Calculated properties

orthorhombic V2NbMoS8 [No. 44] | HSE06+D3(BJ) | largest spin moment on one atom 1.163 μB
tetragonal WMnPd14 [No. 123], neutral W-on-Pd antisite defect (site 4 of 5), supercell size: 32 atoms | HISS | largest spin moment on one atom 4.485 μB